formula & space group & case & method & remark & result \\
\hline
monoclinic gallium(III) oxide & - & S_O, oxygen site having 3 gallium neighbours, mean distance 1.91 Å, excess of spin-up over spin-down worth 1 μB at charge +1 and 0 μB at charge 0 & r²SCAN & one charge is never the lowest (negative U); the host also self-traps holes; such energies were too low in their lab check & vertical photoionization energy (hole release from charge +1) 1.23 eV \\
the aqueous cleavage of the Zn-Te bond of Zn(OH)(H2O)2-TeH (a cluster model of ZnTe) by water & - & 3 further explicit waters, in pure water, hydrolysis & ωB97M-V/C-PCM//B3LYP-D4 & this method missed its lab check; the vibrations don't confirm a saddle; includes the metal's uptake of water; the metal may hold too few waters & Gibbs energy of the transition state relative to the separated reactants (Zn-Te breaks, 25 °C) 37.9 kJ/mol \\
OH-terminated α-cristobalite SiO₂(101) with 4.9 single Si-OH groups per nm² & - & band of the symmetric C-H stretch of CH3 bonded to Al (one mode per cell) at the reacting site after the step O-SiMe3* + AlMe2(OiPr) → O-AlMe(OiPr)* + SiMe4 (earlier: SiMe3(NMe2) binds at O-H and loses NMe2 as HNMe2), cell area 1.6 nm² & r²SCAN+rVV10 & the product may have lower forms & mean length of the stretching bonds 1.096 Å; Cartesian force constant between the bond's two atoms (along the bond) 29.7 eV/Å² \\
a-InGaZnO (In:Ga:Zn = 2:1:2) & - & O atom (bonded to 3 In and 1 Zn; 2.91 Å from the defect) at interstitial H (charge +1; as a hydroxyl; nearest metals In at 2.6 Å, Zn at 2.7 Å, In at 2.7 Å, Ga at 2.7 Å and In at 3.0 Å) & HSE06 on r²SCAN geometries & such values missed their lab check; a learned potential made the glass & quadrupole coupling C_Q of ¹⁷O 2.32 MHz \\
pristine GaAs(110) & - & N atom (bonded to 2 C and Zr, and to Ga of the surface; one of 2 alike) of intact adsorbed Zr(NMe2)4, adsorbate coverage of 0.74 per nm² & r²SCAN ΔSCF on r²SCAN+rVV10 geometries & its lab check passed, but had no case like this & core-level N 1s binding energy (from the vacuum level of the adsorbate-free surface, calibrated to one measured line) 403.67 eV \\
3-atom Nb cluster on the bare InP(110) surface & - & putative global minimum, including any reaction with the surface & GGA-PBEsol & the same calculation in r2SCAN+rVV10 missed its lab check; an atom lies within the surface; it reacts with the surface, and a lower structure may well be missing; the program warned about an electronic state & binding energy per atom against free atoms (positive if bound) 7.13 eV \\
symmetric Σ9 (221)[11̄0] tilt boundary with Co-for-Ni substitution in NiAl (CsCl prototype) & - & segregant areal density 4.06 nm^-2 & r²SCAN + Landauer transport & this method missed its lab check on pure metals' clean boundaries; a lower structure may exist; the solute hardly binds there; the solute's site lies off the boundary plane; what a magnetic solute adds depends strongly on the functional; the functionals differ on the solute's moment; may not be converged & specific resistance added to the clean boundary's 0.050 fΩ m²; specific resistance 1.16 fΩ m²; mean electron reflection probability 55.2 %; Landauer conductance per area 0.4743 ×10¹⁵ S/m² \\
gaseous Ge(NH2)(dmamp) & - & name: amido(1-dimethylamino-2-methyl-2-propoxo)germanium & binary-encounter-Bethe (BEB) theory on G0W0 levels//ωB97X-D3(BJ) & not checked against measurements & total electron-impact ionization cross section at 8 eV 0.0568 Å²; total electron-impact ionization cross section at 10 eV 0.687 Å²; total electron-impact ionization cross section at 12 eV 1.90 Å²; total electron-impact ionization cross section at 15 eV 4.61 Å²; total electron-impact ionization cross section at 20 eV 10.7 Å²; total electron-impact ionization cross section at 30 eV 19.6 Å² \\
reaction Ru(Me-amd)2(CO)2* → Ru(Me-amd)2(CO)* + CO* on Ru(0001) precovered with 13.2 Al per nm² & - & 1.59 nm² cell, Me-amd: N,N'-dimethylacetamidinate & rev-vdW-DF2 & this method missed its lab check on clean surfaces' barriers; the surface itself rearranges; the search may have missed a lower arrangement of the layer & activation barrier from the adsorbed reactant 1.47 eV; energy of the transition state relative to the gas-phase reactant -0.36 eV \\
AlN (aluminum nitride) & - & N_Al, charge +3, Cs symmetry, local vibrational mode: the 2nd highest of 2 & r²SCAN & - & harmonic wavenumber 1006 cm-1; harmonic wavenumber (¹⁵N in place of ¹⁴N at the defect's N) 983 cm-1 \\
InN (indium nitride) & - & Si_In, defects of charge +1 at 1×10²⁰ cm⁻³, no scattering by free electrons or holes, mean over crystal directions & r²SCAN + T-matrix and Boltzmann transport & this method missed its lab check on dopants that give free carriers & lattice thermal conductivity at 300 K (with only the defect's mass change) 71.6 W/(m K) \\
oxygen vacancy (V_O) close to the interface between amorphous Y₂O₃ and amorphous SiO₂ & - & a-Y₂O₃ side, 2.7 Å from interface 1, site with 4 Y nearest neighbors & TASK & one site in one model; the same calculation in HSE06 missed its lab check & transition level above valence band of amorphous Y2O3 (0/-1) 3.91 eV \\
undercoordinated Si site (one dangling bond, three bonds to Si) occupied by N instead of Si near the interface between a film of Si₂N₂O and its Si(001) substrate & - & 1.0 Å from interface 2 on the Si side & r²SCAN & one site in one model; shallow levels aren't counted & stable charge across the gap of Si 0.00 e \\
4H-SiC & P63mc & Ga on Si's site next to vanadium (V, which isn't a vacancy) on Si's site, 4H polytype, charge -1, spin 1/2, on the hexagonal site of Si and the quasi-cubic site of Si, about Cs symmetry, nucleus: Si with 4 C at 1.86 to 1.89 Å, 3.1 Å from the atom with the most spin, mean of 4 alike & r²SCAN on HSE06 geometries & the isotropic part lacks core polarization & isotropic ²⁹Si hyperfine coupling a -32.8 MHz; axial ²⁹Si hyperfine coupling b (A∥ = a + 2b) -1.63 MHz \\
B interstitial at the coincidence-lattice interface between C54 TiSi₂(001) and N-terminated TiN(111) & - & 1 solute per 1.38 nm², 7:19 surface-cell coincidence, twist 4.2°, TiN strain -3.1% and -3.6%, axes set so that a < b < c & RPBE & not checked against measurements; an idealized interface, with no sites tried inside the TiN & segregation energy from an interstitial site in bulk TiSi2 (negative if bound) (most stable site) -0.74 eV \\
zircon-type ZrSiO₄ & - & La_Zr–La_Zr, charge -1, spin 1/2, about Cs symmetry, nucleus: Zr with 8 O at 2.08 to 2.32 Å, 4.53 Å from the atom with the most spin & DD-PBE0 on HSE06 geometries & the isotropic part lacks core polarization & axial ⁹¹Zr hyperfine coupling b (A∥ = a + 2b) -2.75 MHz \\